{"formula": "conversion of HBr and Te(GeH3)(GeH2OH) to TeH(GeH3) and GeH2Br(OH) in an aqueous medium", "case": "undissociated molecules at 1 mol/L in pure water, no explicit solvent", "xc": "ωB97M-V/C-PCM//B3LYP-D4", "remark": "checked against only a few measurements", "free-energy change ΔG from reactants to products at 25 °C [kJ/mol]": -24.2}
{"formula": "transformation of CH3COOH + Si(OH)(NH2)2(NHSiH3) into Si(OH)(NH2)2(OC(O)(CH3)) + SiH3(NH2) with H2O as the solvent", "case": "undissociated molecules at 1 mol/L in pure water, no explicit solvent", "xc": "DLPNO-CCSD(T)/CBS//B3LYP-D4 plus ωB97M-V/SMD solvation", "remark": "checked against only a few measurements", "free-energy change ΔG from reactants to products at 25 °C [kJ/mol]": -23.1}
{"formula": "conversion of Si(OH)3(OCH2CH3) and HF to CH3CH2OH and SiF(OH)3 in an aqueous medium", "case": "undissociated molecules at 1 mol/L in pure water, no explicit solvent", "xc": "r2SCAN-D4/SMD//B3LYP-D4", "remark": "checked against only a few measurements; the continuum hydrates HF too weakly", "free-energy change ΔG from reactants to products at 25 °C [kJ/mol]": -46.6}
{"formula": "solution-phase reaction Si(NH2)2(SiH3)(NHSiH3) + H3PO4 → SiH3(NH2) + Si(NH2)2(SiH3)(OP(O)(OH)2) with water as the solvent", "case": "undissociated molecules at 1 mol/L in pure water, no explicit solvent", "xc": "PBE0-D3(BJ)/SMD//B3LYP-D4", "remark": "checked against only a few measurements", "free-energy change ΔG from reactants to products at 25 °C [kJ/mol]": -61.8}
{"formula": "conversion of B(OH)2(NHBH2) and HF to BH2(NH2) and BF(OH)2 in an aqueous medium", "case": "undissociated molecules at 1 mol/L in pure water, no explicit solvent", "xc": "DLPNO-CCSD(T)/CBS//B3LYP-D4 plus ωB97M-V/SMD solvation", "remark": "ωB97M-V favors borates' fluorination far too much, to judge by measurements; the continuum hydrates HF too weakly", "free-energy change ΔG from reactants to products at 25 °C [kJ/mol]": -57.8}
{"formula": "solution-phase reaction H3PO4 + Ge(OH)4 → H2O + P(O)(OH)2(OGe(OH)3) with water as the solvent", "case": "undissociated molecules at 1 mol/L in pure water, no explicit solvent", "xc": "r2SCAN-D4/SMD//B3LYP-D4", "remark": "checked against only a few measurements", "free-energy change ΔG from reactants to products at 25 °C [kJ/mol]": 7.5}
{"formula": "the aqueous reaction H2O + SiH(OH)2(SiH3) → SiH(OH)3 + SiH4", "case": "undissociated molecules at 1 mol/L in pure water, no explicit solvent", "xc": "DLPNO-CCSD(T)/CBS//B3LYP-D4 plus ωB97M-V/SMD solvation", "remark": "checked against only a few measurements", "free-energy change ΔG from reactants to products at 25 °C [kJ/mol]": -127.7}
{"formula": "reaction NH2OH + Si(NH2)3(N(SiH3)2) → Si(NH2)3(ONH2) + SiH3(NHSiH3) in aqueous solution", "case": "undissociated molecules at 1 mol/L in pure water, no explicit solvent", "xc": "PBE0-D3(BJ)/SMD//B3LYP-D4", "remark": "checked against only a few measurements", "free-energy change ΔG from reactants to products at 25 °C [kJ/mol]": -22.2}
{"formula": "aqueous reaction HF + Si(OH)3(OSi(OH)(OSi(OH)3)2) → Si(OH)4 + Si(OH)3(OSiF(OH)(OSi(OH)3))", "case": "undissociated molecules at 1 mol/L in pure water, no explicit solvent", "xc": "LC-ωPBE-D3(BJ)/SMD//B3LYP-D4", "remark": "checked against only a few measurements; the continuum hydrates HF too weakly", "free-energy change ΔG from reactants to products at 25 °C [kJ/mol]": -15.1}
{"formula": "conversion of HF and InCl2(PH2)(H2O) to PH3 and InFCl2(H2O) in an aqueous medium", "case": "undissociated molecules at 1 mol/L in pure water, no explicit solvent", "xc": "ωB97M-V/C-PCM//B3LYP-D4", "remark": "checked against only a few measurements", "free-energy change ΔG from reactants to products at 25 °C [kJ/mol]": 1.9}
{"formula": "conversion of H2O and AlCl2(AsH2)(H2O) to AsH3 and AlCl2(OH)(H2O) in an aqueous medium", "case": "undissociated molecules at 1 mol/L in pure water, no explicit solvent", "xc": "PBE0-D3(BJ)/SMD//B3LYP-D4", "remark": "checked against only a few measurements", "free-energy change ΔG from reactants to products at 25 °C [kJ/mol]": -67.8}
{"formula": "conversion of H2O and SiH(OH)(SiH3)2 to SiH(OH)2(SiH3) and SiH4 in an aqueous medium", "case": "undissociated molecules at 1 mol/L in pure water, no explicit solvent", "xc": "PBE0-D3(BJ)/SMD//B3LYP-D4", "remark": "checked against only a few measurements", "free-energy change ΔG from reactants to products at 25 °C [kJ/mol]": -87.0}
{"formula": "conversion of H2O and Si(OH)2(GeH3)2 to Si(OH)3(GeH3) and GeH4 in an aqueous medium", "case": "undissociated molecules at 1 mol/L in pure water, no explicit solvent", "xc": "PBE0-D3(BJ)/SMD//B3LYP-D4", "remark": "checked against only a few measurements", "free-energy change ΔG from reactants to products at 25 °C [kJ/mol]": -94.5}
{"formula": "conversion of H2O2 and Si2H6 to SiH3(OOH) and SiH4 in an aqueous medium", "case": "undissociated molecules at 1 mol/L in pure water, no explicit solvent", "xc": "PBE0-D3(BJ)/SMD//B3LYP-D4", "remark": "checked against only a few measurements", "free-energy change ΔG from reactants to products at 25 °C [kJ/mol]": -43.1}
{"formula": "reaction H2O2 + Sn(OH)3(OSi(OH)3) → Sn(OH)3(OOH) + Si(OH)4 in aqueous solution", "case": "undissociated molecules at 1 mol/L in pure water, no explicit solvent", "xc": "r2SCAN-D4/SMD//B3LYP-D4", "remark": "checked against only a few measurements", "free-energy change ΔG from reactants to products at 25 °C [kJ/mol]": 9.0}
{"formula": "aqueous reaction HF + Si(OH)3(OSi(OH)2(NHSiH3)) → SiH3(NH2) + Si(OH)3(OSiF(OH)2)", "case": "undissociated molecules at 1 mol/L in pure water, no explicit solvent", "xc": "r2SCAN-D4/SMD//B3LYP-D4", "remark": "checked against only a few measurements; the continuum hydrates HF too weakly", "free-energy change ΔG from reactants to products at 25 °C [kJ/mol]": -74.2}
{"formula": "the aqueous reaction H2O + Si(OH)(OSiH3)2(NHSiH3) → SiH3(OH) + Si(OH)2(OSiH3)(NHSiH3)", "case": "undissociated molecules at 1 mol/L in pure water, no explicit solvent", "xc": "LC-ωPBE-D3(BJ)/SMD//B3LYP-D4", "remark": "checked against only a few measurements", "free-energy change ΔG from reactants to products at 25 °C [kJ/mol]": 7.7}
{"formula": "the aqueous reaction HCl + InCl2(AsH2)(H2O) → AsH3 + InCl3(H2O)", "case": "undissociated molecules at 1 mol/L in pure water, no explicit solvent", "xc": "ωB97M-V/C-PCM//B3LYP-D4", "remark": "checked against only a few measurements", "free-energy change ΔG from reactants to products at 25 °C [kJ/mol]": -29.4}
{"formula": "aqueous-phase reaction of Ge(OH)3(OGe(OH)3) with H2O to give two molecules of Ge(OH)4", "case": "undissociated molecules at 1 mol/L in pure water, no explicit solvent", "xc": "PBE0-D3(BJ)/SMD//B3LYP-D4", "remark": "checked against only a few measurements", "free-energy change ΔG from reactants to products at 25 °C [kJ/mol]": -7.2}
{"formula": "aqueous reaction H15FSi10 (SMILES F[SiH]1[SiH]2[SiH2][SiH]3[SiH2][SiH]([SiH2]2)[SiH2][SiH]1[SiH2]3) + H2O → H17FOSi10 (SMILES O[SiH](F)[SiH]1[SiH2][SiH]2[SiH2][SiH2][SiH2][SiH]([SiH2]2)[SiH2]1)", "case": "undissociated molecules at 1 mol/L in pure water, no explicit solvent", "xc": "PBE0-D3(BJ)/SMD//B3LYP-D4", "remark": "checked against only a few measurements", "free-energy change ΔG from reactants to products at 25 °C [kJ/mol]": -40.2}
{"formula": "conversion of CH3C(O)OOH and Si(GeH3)3(SiH2OH) to CH3COOH and Si(GeH3)3(OSiH2OH) in an aqueous medium", "case": "undissociated molecules at 1 mol/L in pure water, no explicit solvent", "xc": "DLPNO-CCSD(T)/CBS//B3LYP-D4 plus ωB97M-V/SMD solvation", "remark": "checked against only a few measurements", "free-energy change ΔG from reactants to products at 25 °C [kJ/mol]": -512.5}
{"formula": "conversion of CH3C(O)OOH and GeH(OH)3 to CH3COOH and Ge(OH)4 in an aqueous medium", "case": "undissociated molecules at 1 mol/L in pure water, no explicit solvent", "xc": "ωB97M-V/C-PCM//B3LYP-D4", "remark": "checked against only a few measurements", "free-energy change ΔG from reactants to products at 25 °C [kJ/mol]": -372.0}
{"formula": "aqueous reaction H3PO4 + H6O10Si6 (SMILES O[Si]12O[SiH]3O[SiH]4O[SiH](O3)O[SiH](O[SiH](O4)O1)O2) → H9O14PSi6 (SMILES O=P(O)(O)O[Si]1(O)O[SiH]2O[SiH]3O[SiH](O)O[SiH](O3)O[SiH](O2)O1)", "case": "undissociated molecules at 1 mol/L in pure water, no explicit solvent", "xc": "ωB97M-V/SMD//B3LYP-D4", "remark": "checked against only a few measurements", "free-energy change ΔG from reactants to products at 25 °C [kJ/mol]": 24.6, "E_el(products) − E_el(reactants) [kJ/mol]": -28.8}
{"formula": "conversion of CH3C(O)OOH and GeH(GeH3)(SiH3)2 to CH3COOH and GeH(SiH3)2(OGeH3) in an aqueous medium", "case": "undissociated molecules at 1 mol/L in pure water, no explicit solvent", "xc": "LC-ωPBE-D3(BJ)/SMD//B3LYP-D4", "remark": "checked against only a few measurements", "free-energy change ΔG from reactants to products at 25 °C [kJ/mol]": -332.0}
{"formula": "aqueous reaction HF + C6H15FSi4 (SMILES F[Si]12C[SiH]3C[SiH](C[SiH](C3)C1)C2) → C6H16F2Si4 (SMILES C[SiH]1C[SiH]2C[SiH](C1)C[Si](F)(F)C2)", "case": "undissociated molecules at 1 mol/L in pure water, no explicit solvent", "xc": "PBE0-D3(BJ)/SMD//B3LYP-D4", "remark": "checked against only a few measurements; the continuum hydrates HF too weakly", "free-energy change ΔG from reactants to products at 25 °C [kJ/mol]": -88.4}
{"formula": "conversion of CH3C(O)OOH and SiH2(OH)(SbH2) to CH3COOH and SiH2(OH)(OSbH2) in an aqueous medium", "case": "undissociated molecules at 1 mol/L in pure water, no explicit solvent", "xc": "DLPNO-CCSD(T)/CBS//B3LYP-D4 plus ωB97M-V/SMD solvation", "remark": "checked against only a few measurements", "free-energy change ΔG from reactants to products at 25 °C [kJ/mol]": -433.3}
{"formula": "conversion of HF and GeH(GeH3)2(SiH3) to GeHF(GeH3)2 and SiH4 in an aqueous medium", "case": "undissociated molecules at 1 mol/L in pure water, no explicit solvent", "xc": "LC-ωPBE-D3(BJ)/SMD//B3LYP-D4", "remark": "checked against only a few measurements; the continuum hydrates HF too weakly", "free-energy change ΔG from reactants to products at 25 °C [kJ/mol]": -21.5}
{"formula": "conversion of S(O)2(OH)(OOH) and GeH2(GeH3)2 to H2SO4 and GeH(OH)(GeH3)2 in an aqueous medium", "case": "undissociated molecules at 1 mol/L in pure water, no explicit solvent", "xc": "LC-ωPBE-D3(BJ)/SMD//B3LYP-D4", "remark": "checked against only a few measurements", "free-energy change ΔG from reactants to products at 25 °C [kJ/mol]": -377.1}
{"formula": "the aqueous reaction H2O2 + Si(OH)3(OAl(OH)2(H2O)) → Al(OH)2(OOH)(H2O) + Si(OH)4", "case": "undissociated molecules at 1 mol/L in pure water, no explicit solvent", "xc": "ωB97M-V/C-PCM//B3LYP-D4", "remark": "checked against only a few measurements", "free-energy change ΔG from reactants to products at 25 °C [kJ/mol]": 38.5}
{"formula": "the aqueous reaction H2O + SiF3(OH) → HF + SiF2(OH)2", "case": "undissociated molecules at 1 mol/L in pure water, no explicit solvent", "xc": "LC-ωPBE-D3(BJ)/SMD//B3LYP-D4", "remark": "checked against only a few measurements; the continuum hydrates HF too weakly", "free-energy change ΔG from reactants to products at 25 °C [kJ/mol]": 18.0}
{"formula": "conversion of NH3 and Si(OH)2(OSiH3)2 to Si(OH)2(NH2)(OSiH3) and SiH3(OH) in an aqueous medium", "case": "undissociated molecules at 1 mol/L in pure water, no explicit solvent", "xc": "ωB97M-V/C-PCM//B3LYP-D4", "remark": "checked against only a few measurements", "free-energy change ΔG from reactants to products at 25 °C [kJ/mol]": 56.2}
{"formula": "aqueous-phase reaction of W(O)2(OH)(OW(O)2(OH)) with H2O to give two molecules of W(O)2(OH)2", "case": "undissociated molecules at 1 mol/L in pure water, no explicit solvent", "xc": "LC-ωPBE-D3(BJ)/SMD//B3LYP-D4", "remark": "checked against only a few measurements", "free-energy change ΔG from reactants to products at 25 °C [kJ/mol]": 4.3}